Computed values

formula; space group; functional; remark; formation enthalpy [eV per atom]
PtTa2; I4/mmm; RPA@r2SCAN; -; -0.44
CuNa2O2Rb; Pnnm; HSE06; -; -1.10
ordered Cd0.2Hg0.4Zn0.4Te; R3m; r2SCAN; -; -0.39
CuTi2W; Fm-3m; PBEsol; -; -0.04
CdGa4Sb4Te; R3m; SOGGA; -; -0.11
Ba2S2Se; C2/m; RPA@r2SCAN; doubtful: it includes the strain energy of another functional's geometry; -1.95
Mo3NiRu2; P-6m2; HSE06; -; 0.18
HgZn4SeTe4; Cm; HSE06; -; -0.58
ordered W0.25Mo0.75Se2; P-6m2; HSE06+D3(BJ); -; -0.73
PdAlSn; F-43m; r2SCAN; -; -0.49
AuBr3Cs3Rb; Amm2; PET-OMat-S (machine-learned potential); -; -1.51
B2CaS6Si; P1; HSE06; doubtful: it includes the strain energy of another functional's geometry; -0.88